formula & space group & case & method & remark & VBM depth below vacuum [eV] \\
\hline
(0 1 $\bar{1}$) triclinic Ba$_{3}$Te$_{4}$O$_{11}$ surface & P$\bar{1}$, No. 2 & - & DFT-r2SCAN & - & 5.98 \\
Rb2NiO2 & I4/mmm & (110) surface & DFT-r2SCAN & - & 4.24 \\
CaTl2P2 & P63/mmc & (0001) surface & DFT-r2SCAN & - & 4.28 \\
(01$\bar{1}$2) rhombohedral ZnCN$_{2}$ surface & R$\bar{3}$m, No. 166 & - & r2SCAN+rVV10 & - & 5.25 \\
(10$\bar{1}$0) α-BeO surface & - & - & DFT-r2SCAN & - & 7.35 \\
(1 1 0) tetragonal Tl$_{2}$SnSe$_{5}$ surface & I4/mcm, No. 140 & - & r2SCAN+rVV10 & - & 4.37 \\
(0 0 1) tetragonal AgIn$_{2}$AsSe$_{2}$ surface & I$\bar{4}$m2, No. 119 & - & DFT-r2SCAN & - & 5.34 \\
(0 1 0) orthorhombic Li$_{3}$SbS$_{4}$ surface & Pmn2$_{1}$, No. 31 & - & DFT-r2SCAN & - & 6.45 \\
(1 0 1) orthorhombic Au$_{4}$Sb$_{2}$O$_{5}$ surface & Pnna, No. 52 & - & DFT-r2SCAN & - & 5.22 \\
(0 1 0) orthorhombic CsLaZnTe$_{3}$ surface & Cmcm, No. 63 & - & r2SCAN+rVV10 & - & 3.35 \\
MnSb2Se4 & R-3m & (0001) surface & r2SCAN+rVV10 & - & 5.04 \\
(1 0 1) tetragonal KNaGdTaO$_{5}$ surface & P4/nmm, No. 129 & - & DFT-r2SCAN & - & 4.29 \\
(1 0 1) alpha-AgSbS$_{2}$ surface & C2/c, No. 15 & - & DFT-r2SCAN & - & 5.26 \\
(1 1 0) tetragonal spinel Cu$_{2}$GeO$_{4}$ surface & - & - & DFT-r2SCAN & - & 6.87 \\
(1 0 0) orthorhombic Ag$_{2}$GeSeS$_{2}$ surface & Imm2, No. 44 & - & r2SCAN+rVV10 & - & 5.80 \\
LiAl5O8 & F-43m & (100) surface & r2SCAN+rVV10 & - & 5.47 \\
LaSb3S6 & P21/m & (001) surface & DFT-r2SCAN & - & 6.19 \\
(1 0 $\bar{1}$) monoclinic Hf$_{4}$VO$_{8}$ surface & C2/m, No. 12 & - & r2SCAN+U+rVV10 & - & 4.48 \\
(10$\bar{1}$2) trigonal Ba$_{3}$In$_{2}$WO$_{9}$ surface & P$\bar{3}$m1, No. 164 & - & DFT-r2SCAN & - & 5.80 \\
(1 0 1) monoclinic Bi$_{2}$In$_{4}$Se$_{9}$ surface & P2$_{1}$/m, No. 11 & - & r2SCAN+rVV10 & - & 5.19 \\
vysotskite (PdS) & - & (1 2 1) surface & r2SCAN+rVV10 & - & 5.81 \\
(1 1 0) monoclinic SrMnGe$_{2}$O$_{6}$ surface & C2/c, No. 15 & - & DFT-r2SCAN & - & 5.03 \\
Bi2O3 & Pccn & (110) surface & DFT-r2SCAN & - & 5.29 \\
(1 0 0) orthorhombic SmBiS$_{3}$ surface & Pnma, No. 62 & - & r2SCAN+rVV10 & 4f levels left out & 5.63 \\
(0 0 1) monoclinic SbPO$_{4}$ surface & P2$_{1}$/m, No. 11 & - & r2SCAN+rVV10 & - & 6.59 \\
(0 0 1) tetragonal Bi$_{2}$CuO$_{4}$ surface & P4/ncc, No. 130 & - & DFT-r2SCAN & - & 4.91 \\
(0001) hexagonal NaNbO$_{2}$ surface & P6$_{3}$/mmc, No. 194 & - & r2SCAN+rVV10 & - & 2.82 \\
(1 1 1) orthorhombic SmNb$_{2}$N$_{4}$ surface & Pnma, No. 62 & - & DFT-r2SCAN & 4f levels left out & 3.67 \\
(1 0 0) orthorhombic SmInS$_{3}$ surface & Pnma, No. 62 & - & r2SCAN+rVV10 & 4f levels left out & 6.25 \\
Sr2ThO4 & Pbam & (010) surface & DFT-r2SCAN & - & 4.20 \\
(1 1 0) orthorhombic AgZnGaSe$_{3}$ surface & C222$_{1}$, No. 20 & - & r2SCAN+rVV10 & - & 5.55 \\
(10$\bar{1}$4) rhombohedral MgVO$_{3}$ surface & R$\bar{3}$, No. 148 & - & DFT-r2SCAN & - & 4.69 \\